Calculated properties

- Cs₅AgSeS₂ in Cm: HSE06+D3(BJ) (remark: doubtful: it includes the strain energy of another functional's geometry) energy relative to the composition-weighted average of Cs₅AgSe₃ and Cs₅AgS₃ in their P31m forms -1.560 meV atom⁻¹